rev-vdW-DF2 gives the band of the Si-B stretch of BH3 bonded to Si (mixed with the motion of the slab's own bonds; one mode per cell) at the reacting site after the step B2H6(g) → BH3* + BH3(g) (at an adatom and the nearest rest atom (bare Si and bare Si)) on clean Si(111)-2×2 with adatoms (cell area 1.5 nm²) (remark: not checked against measurements; the product may have lower forms) an infrared intensity (per cell, field normal to the surface) of 2.6 km/mol.

r2SCAN+rVV10 gives the band of the O-H stretch of weakly hydrogen-bonded OH bonded to Si (2 modes per cell) at the reacting site before the step O-H* + Mo(NtBu)2(NMe2)2 → O-Mo(NtBu)2(NMe2)* + HNMe2 on α-cristobalite SiO2(101) surface with 4.9 single silanol groups per nm² (cell area 1.6 nm²) (remark: not checked against measurements) an infrared intensity (per cell, field normal to the surface) of 35 km/mol.